Calculated properties

- MnAl6Si2 (No. 189): DFT (r2SCAN) density 3.27 g/cm³, energy above competing phases 142 meV/atom, cohesive energy 3.76 eV/atom, states at Fermi level 0.28 per eV per atom
- wurtzite zinc oxide (No. 186): r2SCAN+rVV10 density 5.77 g/cm³, energy above competing phases -954 meV/atom, cohesive energy 3.93 eV/atom [expt.: density = 5.66 g/cm³ (300 K), cohesive energy = 3.76 eV per atom (wurtzite)]
- HfNb3C4 (No. 65): DFT (r2SCAN) density 9.10 g/cm³, energy above competing phases 2 meV/atom, cohesive energy 7.77 eV/atom, states at Fermi level 0.35 per eV per atom
- TiTa8 (I4/mmm): r2SCAN+rVV10 density 15.53 g/cm³, energy above competing phases 35 meV/atom, cohesive energy 7.93 eV/atom, states at Fermi level 1.41 per eV per atom
- MgPtO3 (No. 161): DFT (r2SCAN) density 8.46 g/cm³, energy above competing phases 21 meV/atom, cohesive energy 4.76 eV/atom
- NaCl-type scandium bismuthide: DFT (r2SCAN) density 7.77 g/cm³, energy above competing phases 9 meV/atom, cohesive energy 3.99 eV/atom, states at Fermi level 0.15 per eV per atom
- Ta3AlN (Cmcm): DFT (r2SCAN) density 13.44 g/cm³, energy above competing phases 74 meV/atom, cohesive energy 7.14 eV/atom, states at Fermi level 0.42 per eV per atom
- CaTm2Ge4O12 (No. 67): hybrid DFT (HSE06) density 5.74 g/cm³, energy above competing phases 3 meV/atom